Hf2Zn3Al3 (Pmmm), Ga substituting for Zn (next to 4 Al, 4 Hf and 4 Zn), 1 in 12 by DFT (r2SCAN) → unit-cell parameter a 4.029 Å, length of lattice vector b 4.029 Å, cell parameter along the c axis 8.005 Å, average of the 12 shortest interatomic distances from the doping site 2.857 Å, ΔV_atom/V_atom 0.074 %
HfMnSi (Pnma) by DFT (PBEsol) → unit-cell parameter a 6.450 Å, length of lattice vector b 3.619 Å, cell parameter along the c axis 7.506 Å
bcc iron (Im-3m, #229) by DFT (r2SCAN) → unit-cell parameter a 2.867 Å; vs measured: a = 2.94 Å (δ (bcc), high-temperature phase)
NbWSSe3 (Pmn21), P substituting for S, 1 in 4 by r2SCAN+D3(BJ) → unit-cell parameter a 3.363 Å, length of lattice vector b 5.811 Å, cell parameter along the c axis 12.72 Å, average of the 3 shortest interatomic distances from the doping site 2.412 Å, ΔV_atom/V_atom 0.187 %
gallium aluminum antimonide GaAl3Sb4 (Pmm2, #25) by DFT (r2SCAN) → unit-cell parameter a 4.364 Å, length of lattice vector b 8.729 Å, cell parameter along the c axis 6.156 Å
scandium silver selenide ScAgSe2 (P-42_1m, #113) by hybrid DFT (HSE06) → unit-cell parameter a 6.593 Å, cell parameter along the c axis 4.042 Å, volumetric mass density 5.875 g/cm³, mean nearest-neighbour (NN) spacing 2.664 Å, average bond length from Ag to its 4 closest atoms 2.648 Å; vs measured: ScAgSe2 (orthorhombic, AgErSe2 type, P212121): density = 5.33 g/cm³ (X-ray density)
TaW4Ge2Si8 (I4/mmm), As substituting for Ge, 12.5% As by DFT (r2SCAN) → unit-cell parameter a 3.242 Å, cell parameter along the c axis 39.75 Å, average of the 10 shortest interatomic distances from the doping site 2.708 Å, ΔV_atom/V_atom 0.045 %
TiAlNb2C4 (C2/m) by DFT (r2SCAN) → unit-cell parameter a 10.25 Å, length of lattice vector b 3.108 Å, cell parameter along the c axis 5.397 Å, volumetric mass density 6.053 g/cm³, mean nearest-neighbour (NN) spacing 2.181 Å, conventional-cell β 99.81 deg
L12 Mn3Ge (Pm-3m, #221), tin incorporated on the manganese sublattice, 1-in-24 replacement by DFT (r2SCAN) → unit-cell parameter a 3.824 Å, average of the 12 shortest interatomic distances from the doping site 2.782 Å, ΔV_atom/V_atom 3.117 %
potassium barium molybdenum oxide K2BaMo2O8 (R-3m, #166) by DFT (r2SCAN) → unit-cell parameter a 6.002 Å, cell parameter along the c axis 21.41 Å
Ag3AsSe4 (Pmn2_1, #31) by DFT (r2SCAN) → unit-cell parameter a 8.082 Å, length of lattice vector b 7.425 Å, cell parameter along the c axis 6.749 Å
hexagonal ditantalum nitride (P-31m, #162) by DFT (r2SCAN) → unit-cell parameter a 5.290 Å, cell parameter along the c axis 4.933 Å; vs measured: a = 5.285, c = 4.919 Å (β)
W3Mo3Al2 intermetallic (Pmm2, #25) by DFT (r2SCAN) → unit-cell parameter a 4.924 Å, length of lattice vector b 4.992 Å, cell parameter along the c axis 4.962 Å
chalcopyrite zinc tin arsenide, sulfur incorporated on the arsenic sublattice, 1-in-16 replacement by DFT (r2SCAN) → unit-cell parameter a 5.877 Å, cell parameter along the c axis 11.75 Å, average of the 4 shortest interatomic distances from the doping site 2.549 Å, ΔV_atom/V_atom 0.264 %
gold copper indium telluride AuCuIn2Te4 (I-42m, #121), mercury incorporated on the gold sublattice, 1-in-5 replacement by DFT (r2SCAN) → unit-cell parameter a 6.388 Å, cell parameter along the c axis 12.64 Å, average of the 4 shortest interatomic distances from the doping site 2.859 Å, ΔV_atom/V_atom 1.322 %
Sr2GeTe4 (Ama2, #40), phosphorus incorporated on the tellurium sublattice (site 3 of 3), 1-in-16 replacement by DFT (r2SCAN) → unit-cell parameter a 11.01 Å, length of lattice vector b 11.31 Å, cell parameter along the c axis 8.004 Å, average distance from the impurity site to its closest neighbour 2.257 Å, ΔV_atom/V_atom -2.191 %
magnesium silver tin telluride MgAg2SnTe4 (I-42m, #121), indium incorporated on the magnesium sublattice, 1-in-5 replacement by DFT (r2SCAN) → unit-cell parameter a 6.455 Å, cell parameter along the c axis 13.03 Å, average of the 4 shortest interatomic distances from the doping site 2.847 Å, ΔV_atom/V_atom 0.820 %
Cu2FeGeSe4 (Fmm2, #42), bismuth incorporated on the germanium sublattice, 1-in-4 replacement by DFT (PBEsol) → unit-cell parameter a 7.868 Å, length of lattice vector b 7.922 Å, cell parameter along the c axis 11.04 Å, average of the 4 shortest interatomic distances from the doping site 2.761 Å, ΔV_atom/V_atom 2.616 %
SrPd2Bi2 intermetallic (P-1, #2), magnesium incorporated on the bismuth sublattice (5-fold site), 1-in-12 replacement by DFT (PBEsol) → unit-cell parameter a 4.744 Å, length of lattice vector b 4.943 Å, cell parameter along the c axis 10.54 Å, average of the 5 shortest interatomic distances from the doping site 2.682 Å, ΔV_atom/V_atom -0.773 %
hafnium tantalum titanium selenide HfTaTi2Se8 (C2/m, #12) by r2SCAN+D3(BJ) → unit-cell parameter a 12.27 Å, length of lattice vector b 7.173 Å, cell parameter along the c axis 8.708 Å, volumetric mass density 6.623 g/cm³, mean nearest-neighbour (NN) spacing 2.574 Å, conventional-cell β 134.6 deg
PtNiCu6 intermetallic (C2/m, #12) by DFT (r2SCAN) → unit-cell parameter a 7.980 Å, length of lattice vector b 3.649 Å, cell parameter along the c axis 7.314 Å, volumetric mass density 11.12 g/cm³, mean nearest-neighbour (NN) spacing 2.485 Å, conventional-cell β 117.1 deg
B-vanadium pentoxide, platinum incorporated on the vanadium sublattice, dopant: Pt, 8.33% by DFT (r2SCAN) → unit-cell parameter a 11.96 Å, length of lattice vector b 4.649 Å, cell parameter along the c axis 5.309 Å, average of the 3 shortest interatomic distances from the doping site 1.938 Å, ΔV_atom/V_atom 0.657 %
K2NaBi intermetallic (P6_3/mmc, #194) by DFT (r2SCAN) → unit-cell parameter a 5.717 Å, cell parameter along the c axis 11.18 Å, volumetric mass density 3.254 g/cm³, mean nearest-neighbour (NN) spacing 3.487 Å, min. internuclear distance 3.301 Å
Nb3AsP2 (Fdd2, #43) by DFT (PBEsol) → unit-cell parameter a 4.755 Å, length of lattice vector b 14.26 Å, cell parameter along the c axis 11.37 Å, volumetric mass density 7.162 g/cm³, mean nearest-neighbour (NN) spacing 2.531 Å, min. internuclear distance 2.518 Å
YAgCu intermetallic (I4mm, #107), scandium incorporated on the yttrium sublattice, 1-in-9 replacement by DFT (r2SCAN) → unit-cell parameter a 3.569 Å, cell parameter along the c axis 9.016 Å, average of the 10 shortest interatomic distances from the doping site 2.895 Å, ΔV_atom/V_atom -1.335 %
Mg2TiGa intermetallic (P4/mmm, #123) by DFT (r2SCAN) → unit-cell parameter a 4.054 Å, cell parameter along the c axis 4.328 Å
delafossite AgAlO2 (R-3m), Ru substituting for Al, 1 in 7 by hybrid DFT (HSE06) → unit-cell parameter a 2.922 Å, cell parameter along the c axis 18.35 Å, average of the 6 shortest interatomic distances from the doping site 2.046 Å, ΔV_atom/V_atom 2.410 %
Y3Pd2In3 intermetallic (P31m, #157) by DFT (r2SCAN) → unit-cell parameter a 7.640 Å, cell parameter along the c axis 3.699 Å
barium strontium germanide BaSrGe (F-43m, #216) by hybrid DFT (HSE06) → unit-cell parameter a 7.886 Å, volumetric mass density 4.030 g/cm³, mean nearest-neighbour (NN) spacing 3.415 Å, average bond length from Ge to its 8 closest atoms 3.415 Å
Nb2CP (P6_3/mmc, #194), arsenic incorporated on the phosphorus sublattice, dopant: As, 25% by DFT (r2SCAN) → unit-cell parameter a 3.309 Å, cell parameter along the c axis 11.66 Å, average of the 6 shortest interatomic distances from the doping site 2.680 Å, ΔV_atom/V_atom 1.329 %
ytterbium indium carbide Yb3InC (Pm-3m, #221), nitrogen incorporated on the carbon sublattice, 1-in-7 replacement by DFT (r2SCAN) → unit-cell parameter a 4.877 Å, average of the 6 shortest interatomic distances from the doping site 2.414 Å, ΔV_atom/V_atom -0.776 %
La2Cu2O5 (Pbam), As substituting for Cu, 1 in 8 by DFT (r2SCAN) → unit-cell parameter a 5.467 Å, length of lattice vector b 10.55 Å, cell parameter along the c axis 3.901 Å, ΔV_atom/V_atom 1.166 %